* Au2InSbSe4 in P1, triclinic: r2SCAN+rVV10 bulk over shear modulus 3.13, longitudinal sound speed 2.18 km/s, transverse sound speed 1.03 km/s, mean sound speed 1.16 km/s, Debye temperature 114 K, minimum lattice thermal conductivity 0.26 W/(m K)